Ga₂CuAu₄ (space group Pbam)
functional: PBEsol
bulk modulus B: 125 GPa

CoFe₇ (space group I4/mmm)
functional: MACE-MPA-0 (machine-learned potential)
bulk modulus B: 213 GPa

Al₂Au₈Mg (space group C2/m)
functional: PET-OMAD-S (machine-learned potential)
bulk modulus B: 133 GPa

Zn₂PCl (space group I-42d)
functional: PBEsol
bulk modulus B: 50 GPa

Mo₃VTa₈ (space group I4mm)
functional: r2SCAN
bulk modulus B: 217 GPa

TiCdTeO₆ (space group P312)
functional: MACE-MPA-0+D3(BJ) (machine-learned potential)
bulk modulus B: 129 GPa

Nb4Ni (space group Fmmm)
functional: MACE-MPA-0 (machine-learned potential)
bulk modulus B: 185 GPa

Zn₂Pt₂Ru₅Cu (space group C2)
functional: PET-OMAD-S (machine-learned potential)
bulk modulus B: 245 GPa

NiPd₃ (space group I4/mmm)
functional: MEAM (force field)
bulk modulus B: 191 GPa

LaNa₂SbTe₃S (space group Pm)
functional: PBEsol
bulk modulus B: 29 GPa

RuMnCaGe₂ (space group I-4m2)
functional: PBEsol
bulk modulus B: 106 GPa

Zn₅NiSc₆ (space group Cmmm)
functional: PBEsol
bulk modulus B: 89 GPa

HgZn2CdS4 (space group Pm)
functional: r2SCAN
bulk modulus B: 66 GPa

Y5Ir2O12 (space group C2/m)
functional: PBEsol
bulk modulus B: 161 GPa

HgMnK₂Cl₆ (space group P-1)
functional: PET-OMat-S (machine-learned potential)
remark: not the ground state
bulk modulus B: 16 GPa

AlMgIr₂ (space group P4/mmm)
functional: MACE-MPA-0 (machine-learned potential)
bulk modulus B: 203 GPa